Simulation summary

Crystal  Space group  System  Theory  Remark  Formation energy from the elements [eV per atom]  measured
C6H7NTe3  P21/m  -  r2SCAN+D3(BJ)  -  0.18  -
Y5Sc3Sb6As2  R-3m  -  DFT (PBEsol)  -  -1.15  -
Sr4La4Sb3As  Amm2  -  DFT (PBEsol)  -  -0.92  -
Li3NbS2Se2  Cc  ordering with Cc symmetry, 67% of pairs unlike  MACE-MPA-0+D3(BJ) (machine-learned potential)  -  -1.05  -
Ag2HgSnS2Te2  Fmm2  -  DFT (r2SCAN)  -  -0.21  -
Rb2LiCrI6  P-3m1  -  MACE-MPA-0 (machine-learned potential)  -  -1.15  -
CsLiIn4Bi2  P3m1  -  DFT (PBEsol)  -  -0.13  -
TaSi3CGe3  P3m1  -  DFT (PBEsol)  -  0.20  -
ScRhIn5  P4/mmm  -  hybrid DFT (HSE06)  -  -0.48  -
CdSc4Ir2  R-3m  -  MACE-MPA-0 (machine-learned potential)  -  -0.68  -
Ta3Au5  P4/mmm  -  WC  doubtful: it includes the strain energy of another functional's geometry  0.00  -
A15 Mo3Si  -  -  DFT (PBEsol)  -  -0.37  formation enthalpy = -27.82 kcal/mol, or -0.3016 eV/atom (298 K)
WMnAs  P4/nmm  -  DFT (PBEsol)  not the ground state  0.13  -
W2TiS2Se4  P3m1  -  DFT (PBEsol)  doubtful: it includes the strain energy of another functional's geometry  -0.80  -
TiSnPtTe6  Cm  -  DFT (LDA)  doubtful: it includes the strain energy of another functional's geometry  -0.28  -
Ag2ZnSiS4  Pc  -  DFT (LDA)  doubtful: it includes the strain energy of another functional's geometry  -0.56  -
Mg4Sn2STe5  P3m1  -  MACE-MPA-0 (machine-learned potential)  -  -0.68  -
HfCrNb2C4  C2/m  -  DFT (PBEsol)  -  -0.49  -
Sc3AlO6  R3  -  SCAN  doubtful: it includes the strain energy of another functional's geometry  -3.74  -
Sn2Ge3Si3  Amm2  -  DFT (PBEsol)  -  0.10  -
TaWAs2  Imm2  -  r2SCAN+SOC  -  -0.25  -
Pd4NiCoSn2  Pmmm  -  DFT (r2SCAN)  -  -0.29  -
Hf4ZrFe5  P4/mmm  -  DFT (LDA)  -  -0.39  -
Ba2FeTaO6  P4/mmm  ordering with P4/mmm symmetry, 67% of pairs unlike  DFT (PBEsol)  not the ground state  -2.62  -
Zr3Ni4  I4/mmm  -  hybrid DFT (HSE06)  -  -0.29  -
InV4NiSe8  F-43m  -  DFT (PBEsol)  -  -0.63  -
AlGa3Te3Se  Cm  -  SOGGA11  doubtful: it includes the strain energy of another functional's geometry  -0.41  -
LaPo  Fm-3m  -  hybrid DFT (HSE06)  doubtful: it includes the strain energy of another functional's geometry  -1.48  -
CdCuO2  I-42d  -  DFT (PBEsol)  -  -0.66  -
ZnIn2GeO6  R3  -  WC  doubtful: it includes the strain energy of another functional's geometry  -1.61  -
PtPdGeSi  Pm  -  SevenNet-0 (machine-learned potential)  -  -0.56  -
Ru4Al5Ge  Cmmm  -  DFT (PBEsol)  -  -0.59  -